DFT results

MnRhTe (F-43m)
functional: r2SCAN meta-GGA
net magnetic moment: 1.37 μB/atom

rhombohedral Bi12O24RuTeY2 (No. 146)
functional: r2SCAN meta-GGA
net magnetic moment: 0.00 μB/atom

hexagonal GaNZr2 (No. 194)
functional: r2SCAN meta-GGA
net magnetic moment: 0.00 μB/atom

tetragonal ordered Cs0.5Li0.5Zn5Al (No. 87)
functional: r²SCAN+rVV10
net magnetic moment: 0.00 μB/atom

cubic GeLa2MgO6 (No. 225)
functional: r2SCAN meta-GGA
net magnetic moment: 0.00 μB/atom

tetragonal Fe3Ni5Si (No. 123)
functional: r2SCAN meta-GGA
net magnetic moment: 1.17 μB/atom

tetragonal CsFMg6N4Na2P6Th4 (No. 139)
functional: r2SCAN meta-GGA
net magnetic moment: 0.00 μB/atom

orthorhombic Ba4CaN12W4Y (No. 65)
functional: r2SCAN meta-GGA
net magnetic moment: 0.00 μB/atom

triclinic BiLiNa2O4 (No. 2)
functional: r²SCAN+rVV10
net magnetic moment: 0.00 μB/atom

monoclinic ordered ThGe0.125Si0.875 (No. 8)
functional: r2SCAN meta-GGA
net magnetic moment: 0.00 μB/atom

orthorhombic GeSi4ThY2 (No. 38)
functional: HSE06 hybrid DFT
net magnetic moment: 0.00 μB/atom

orthorhombic AcS3SeY2 (No. 63)
functional: r2SCAN meta-GGA
net magnetic moment: 0.00 μB/atom

trigonal B9Pt2Ti4 (No. 156)
functional: DFT (PBEsol)
net magnetic moment: 0.00 μB/atom

tetragonal Co4Ge4LaRb2 (No. 139)
functional: r²SCAN+rVV10
net magnetic moment: 0.00 μB/atom

rhombohedral AgBr3GeH3P (No. 160)
functional: HSE06 hybrid DFT
net magnetic moment: 0.00 μB/atom

hexagonal B20Sc11Tl2 (No. 187)
functional: r2SCAN meta-GGA
net magnetic moment: 0.00 μB/atom

rhombohedral ordered Sc0.5Al0.5N (No. 166)
functional: HSE06 hybrid DFT
net magnetic moment: 0.00 μB/atom

tetragonal Al2OsRu2Ti (No. 123)
functional: r2SCAN meta-GGA
net magnetic moment: 0.00 μB/atom

LiMnFeO4 (P4122)
functional: r²SCAN+U
net magnetic moment: 0.29 μB/atom

orthorhombic niobium pentoxide (Nb2O5) (No. 55)
functional: rev-vdW-DF2
net magnetic moment: 0.00 μB/atom

SrB3O5F (P21)
functional: r2SCAN meta-GGA
net magnetic moment: 0.00 μB/atom

rhombohedral Be32NiTe32 (No. 160)
functional: r2SCAN meta-GGA
net magnetic moment: 0.00 μB/atom

hexagonal Ag3KMg4O16P4 (No. 173)
functional: r2SCAN meta-GGA
net magnetic moment: 0.00 μB/atom

hexagonal C2SnTa3 (No. 194)
functional: r2SCAN meta-GGA
net magnetic moment: 0.00 μB/atom

trigonal LiRu (No. 164)
functional: r2SCAN meta-GGA
net magnetic moment: 0.00 μB/atom

tetragonal NiO6WZn (No. 102)
functional: r²SCAN+U
net magnetic moment: 0.00 μB/atom

tetragonal BiCu2O4 (No. 88)
functional: DFT (PBEsol)
remark: the magnetic order is undecided
net magnetic moment: 0.06 μB/atom

orthorhombic lanthanum lutetium oxide (LaLuO3) (No. 62)
functional: r2SCAN meta-GGA
net magnetic moment: 0.00 μB/atom

RbHf12B27 (P6/mmm)
functional: r2SCAN meta-GGA
net magnetic moment: 0.00 μB/atom

Ti12Pt2C6N5 (R-3m)
functional: r2SCAN meta-GGA
net magnetic moment: 0.00 μB/atom

Sr2ScV2O9 (Pm)
functional: r²SCAN+U
net magnetic moment: 0.00 μB/atom

orthorhombic Hf6N2Po (No. 20)
functional: r2SCAN meta-GGA
net magnetic moment: 0.00 μB/atom